DFT results

S2Sn, 2D form by GGA-PBE -> electron affinity 5.24 eV
hcp Sr by WC (remark: doubtful) -> mean magnitude of the group velocity on the Fermi surface 2.364 10⁵ m/s
10H-SZn [P63mc], P63mc starting geometry (form 1) by PW91 -> calculated energy band gap 2.23 eV; vs experimental value: SZn (β (cubic)): band gap 3.6 eV (direct)
TiVCN [R3m] by LAK (remark: doubtful: it includes the strain energy of another functional's geometry) -> formation energy from the elements -1.09 eV per atom
Br3OPa [C2/m], shear strain of +2.4% between the [100] and [010] directions by rVV10 (remark: doubtful) -> directional harmonic mean hole mass ⟨1/mh*⟩⁻¹ 2.025 mₑ
NaNbS2 [P63/mmc] by revPBE (remark: without LO-TO splitting) -> ω_max(Γ) 399 cm^-1
BaBiLiO6Te [F-43m] by SevenNet-l3i5 (machine-learned potential) -> frequency of the lowest Γ-point optical mode (negative values denote imaginary frequencies) -240.9 cm^-1
InO3Sc [C2/m] by SCAN -> calculated lowest direct bandgap 3.548 eV